Relaxed structures from a DFT study of an adatom of Ti on free-standing monolayer 1T-SnSe2

They can include metastable forms and reference structures, such as a clean host or a free molecule. Learned potentials proposed many of the starting structures, and made any amorphous part.

A slab (Se72Sn36Ti, charge -1, net moment 1 μB), relaxed in HSE06:
109
Lattice="22.9362 0 0 -11.4681 19.8634 0 0 0 19" pbc="T T F"
Se 2.03 1.2 7.661
Se 20.907 1.2 7.666
Se 11.467 17.511 7.68
Se 5.793 1.113 7.816
Se 9.556 1.099 7.84
Se 13.382 1.099 7.84
Se 17.146 1.112 7.819
Se 7.668 4.42 7.818
Se 11.469 4.422 7.83
Se 15.27 4.419 7.818
Se 3.857 4.459 7.814
Se 19.082 4.458 7.814
Se 5.725 7.736 7.841
Se 9.566 7.726 7.829
Se 13.371 7.726 7.829
Se 17.213 7.736 7.841
Se 7.637 11.038 7.837
Se 11.468 11.007 7.81
Se 15.301 11.038 7.837
Se 9.527 14.311 7.806
Se 13.41 14.31 7.805
Se 0 4.382 7.892
Se -1.913 7.722 7.867
Se 1.916 7.722 7.868
Se -3.814 11.033 7.861
Se 0.001 11.042 7.872
Se 3.816 11.033 7.859
Se -1.896 14.344 7.868
Se 1.898 14.344 7.866
Se -5.738 14.358 7.862
Se 5.741 14.358 7.861
Se -7.661 17.65 7.881
Se 0.001 17.642 7.855
Se 7.664 17.649 7.884
Se -3.826 17.659 7.863
Se 3.829 17.659 7.862
Sn 0.002 0.013 8.679
Sn 3.907 0.043 9.388
Sn 7.675 0.003 9.412
Sn 11.469 0.001 9.415
Sn 15.262 0.003 9.412
Sn 19.031 0.043 9.397
Sn 5.777 3.333 9.379
Sn 9.569 3.317 9.401
Sn 13.369 3.317 9.401
Sn 17.162 3.333 9.379
Sn 1.997 3.365 9.381
Sn 20.941 3.365 9.382
Sn 3.841 6.646 9.414
Sn 7.657 6.629 9.401
Sn 11.469 6.623 9.397
Sn 15.28 6.629 9.4
Sn 19.097 6.646 9.413
Sn -5.733 9.933 9.416
Sn -1.91 9.934 9.432
Sn 1.912 9.934 9.432
Sn 5.735 9.933 9.416
Sn 9.557 9.925 9.396
Sn 13.381 9.925 9.395
Sn -7.63 13.22 9.406
Sn -3.819 13.244 9.429
Sn 0.001 13.243 9.436
Sn 3.821 13.244 9.426
Sn 7.632 13.219 9.406
Sn 11.469 13.205 9.366
Sn 9.544 16.46 9.38
Sn 13.394 16.46 9.377
Sn -5.72 16.552 9.447
Sn -1.907 16.553 9.428
Sn 1.909 16.553 9.426
Sn 5.722 16.552 9.446
Sn 0.001 6.631 9.454
Se 7.654 2.213 10.962
Se 11.469 2.224 10.975
Se 15.283 2.213 10.962
Se 3.852 2.254 10.965
Se 19.087 2.259 10.97
Se -1.958 5.519 10.988
Se 1.961 5.52 10.988
Se 5.741 5.52 10.961
Se 9.577 5.524 10.965
Se 13.361 5.525 10.964
Se 17.196 5.521 10.96
Se -3.83 8.824 10.991
Se 0.002 8.838 11.01
Se 3.832 8.824 10.991
Se 7.655 8.836 10.972
Se 11.469 8.821 10.959
Se 15.283 8.836 10.973
Se -5.748 12.134 10.988
Se -1.904 12.139 10.998
Se 1.907 12.139 10.997
Se 5.75 12.133 10.987
Se 9.556 12.135 10.953
Se 13.382 12.135 10.953
Se -7.651 15.412 10.982
Se 0.001 15.448 10.996
Se 7.653 15.412 10.982
Se 11.469 15.433 10.951
Se -3.819 15.457 11.005
Se 3.821 15.457 11.003
Se -5.69 18.782 10.991
Se -1.917 18.769 10.989
Se 1.918 18.769 10.988
Se 5.689 18.78 10.994
Se 0.002 2.383 11.182
Se -9.437 18.663 11.179
Se 9.444 18.664 11.181
Ti 0.004 0.012 11.339
